Computed values

Formula & Case & Method & Result \\
\hline
subsurface interstitial C under the Al-terminated Al3Ti(110) surface & 1.4 C atoms/nm², most stable site 2.15 to 5 Å deep & rev-vdW-DF2 & height of C above the clean surface's top atoms -5.30 Å; distance from C to the nearest Al 2.00 Å; distance from C to the nearest Ti 2.01 Å; Bader charge of C -2.74 e \\
C absorbed interstitially beneath the Si-terminated RhSi(011) surface (MnP-type structure) & axis order b < a < c, 1.3 nm⁻² of C, most stable site (depth ≤ 2.15 Å) & rev-vdW-DF2 & height of C above the clean surface's top atoms -0.97 Å; distance from C to the nearest Si 1.85 Å; distance from C to the nearest Rh 1.93 Å; Bader charge of C -1.89 e \\
interstitial C impurity in the subsurface of Rh(211) (stepped) & most stable subsurface site at depths of 2.15 to 4.3 Å, 1.4 C per nm² & rev-vdW-DF2 & height of C above the clean surface's top atoms -3.72 Å; distance from C to the nearest Rh 2.00 Å; Bader charge of C -0.51 e \\